Simulation summary

* Mg₃TeO₆ (magnesium orthotellurate) [R3, rhombohedral]: r²SCAN net moment 0.00 μB per atom
* PbPd₇Sm₈Sb₁₆ [I4̄m2, tetragonal]: r²SCAN (remark: 4f moments left out) net moment 0.00 μB per atom
* OsNb₂B₂ [P4/mnc, tetragonal]: GGA-PBEsol net moment 0.00 μB per atom
* SnTi₃O [Cmcm, orthorhombic]: r²SCAN net moment 0.00 μB per atom
* Mg2SnGeP4 [I-4]: r²SCAN net moment 0.00 μB per atom
* PdNb₂Se₆ [C2/m, monoclinic]: r2SCAN+rVV10 net moment 0.00 μB per atom
* Ag₂BaLi₅ [Immm, orthorhombic]: r2SCAN+rVV10 net moment 0.00 μB per atom
* Pd₂Y₂Ge₃ [Cmcm, orthorhombic]: r²SCAN net moment 0.00 μB per atom
* ZnPb₁₅Te₁₆ [R3m, rhombohedral]: HSEsol net moment 0.00 μB per atom
* AlAuNd [Pnma, orthorhombic]: r²SCAN (remark: 4f moments left out) net moment 0.00 μB per atom
* Ti₂In₂O₇ [Pnma, orthorhombic]: r²SCAN net moment 0.00 μB per atom
* Ga₂Sr₃O₆ [P2₁/c, monoclinic]: r²SCAN net moment 0.00 μB per atom
* Ba2ThO4 [Pbam]: HSE net moment 0.00 μB per atom
* Al₃Au₃Sr [Pmmn, orthorhombic]: r²SCAN net moment 0.00 μB per atom
* CdSnO₃ (cadmium metastannate) [Pnma, orthorhombic]: r²SCAN net moment 0.00 μB per atom
* Zr₂Hf₃Ge₃ [P6₃/mcm, hexagonal]: r²SCAN net moment 0.00 μB per atom
* Hf₂LiN₃ [Cmcm, orthorhombic]: r2SCANh net moment 0.00 μB per atom
* Mg₂Na₃SbO₆ [C2/m, monoclinic]: HSE net moment 0.00 μB per atom
* Ni₄Mn₃Zr₂ [C2/m, monoclinic]: r²SCAN (remark: the magnetic order is undecided) net moment 0.00 μB per atom
* Nb₆Mn₃O₁₁ [P3̄m1, trigonal]: r²SCAN (remark: the magnetic order is undecided) net moment 0.25 μB per atom
* scheelite-type calcium selenate: optB86b-vdW net moment 0.00 μB per atom
* Sc3GaO6 [Ia-3]: HSE net moment 0.00 μB per atom
* Sr2CuIn3 [Cm]: r2SCAN+rVV10 net moment 0.00 μB per atom
* SnGa₄C₄ [P6₃mc, hexagonal]: r²SCAN net moment 0.00 μB per atom